DFT results

Cs2Li2RhO4 (Immm, no. 71), biaxially strained by +3% in the (001) plane by HSE -> largest local spin magnetic moment μ_spin 0.616 Bohr magnetons